First-principles data

monoclinic Nb6C5 (C2/m) by r2SCAN → electron-phonon resistivity at 300 K 35 uOhm cm